Zn4S2SeTe (space group Pm), -2.4% biaxial strain in the (001) plane | DFT-LDA | orientationally averaged effective hole mass (harmonic average) 0.278 m_e
tetragonal magnesium ruthenium oxide (MgRuO4) (space group #141) | HSE06 hybrid DFT | density ρ 4.287 g/cm3 | mean nearest-neighbour distance 1.810 Å | cell length a 6.755 Å | cell parameter along the c axis 6.429 Å | average distance from the Mg site to its 8 nearest neighbors 2.288 Å
RbCuSe (space group P63/mmc) | r2SCAN meta-GGA | atomic volume 26.1 Å³/atom
orthorhombic barium strontium oxide (Ba3SrO4) (space group #65) | DFT-LDA | orientationally averaged effective hole mass (harmonic average) 0.894 m_e
orthorhombic iron distannide (space group #70) | HSE06 hybrid DFT | calculated band gap E_g 0.00 eV
rhombohedral tantalum iridium nickel silicide (Ta3IrNi3Si5) (space group #160) | MACE-MPA-0 (machine-learned potential) | softest optical mode frequency at q = 0 (negative if unstable) 28.83 cm⁻¹
rhombohedral WAl5 intermetallic (space group #155), +1% equibiaxial strain in (10-10) | HSE06 hybrid DFT | N(E) within ~0.2 eV of E_F 0.258 states/eV per atom | strain-induced change in total energy 2.783 meV/atom | mean biaxial stress (tension positive) 2.979 GPa
CaWO4 (space group I41/a) | G0W0+BSE | E_b (lowest direct exciton) 1.391 eV | energy of the lowest optically active exciton 4.979 eV | n(589 nm) with excitonic effects 2.030; vs measured: refractive index 1.92 (at 430 nm)
trigonal Al6NP4As (space group #156) | SevenNet-l3i5 (machine-learned potential) | softest optical mode frequency at q = 0 (negative if unstable) -98.90 cm⁻¹
AgC2Se2O6F6 (space group P-1), on the lattice of AgC2S2O6F6 | r2SCAN+D3(BJ) | N(E) within ~0.4 eV of E_F 0.157 states/eV per atom
TiPt8 (space group I4/mmm) | vdW-DF-cx (remark: doubtful: it includes the strain energy of another functional's geometry) | enthalpy of formation -0.47 eV/atom
tetragonal CrCoPt2 intermetallic (space group #123), +4.5% equibiaxial strain in (001) | HSE12s (remark: doubtful: it relaxed to a cell whose proportions differ from the given one's by over 8%) | calculated band gap E_g 0.00 eV
GdNbS4 (space group C2/c) | DFT (PBEsol) | atomic volume 21.1 Å³/atom
ZnIn4P4Se (space group R3m) | HSE06 hybrid DFT | calculated min. direct gap 1.363 eV
orthorhombic lanthanum chromium carbide (LaCrC2) (space group #38) | BLYP | net magnetic moment μ 0.33 μB/atom
tetragonal AgLiCdSiSe4 (space group #82) | DFT (PBEsol) | softest optical mode frequency at q = 0 (negative if unstable) 35.63 cm⁻¹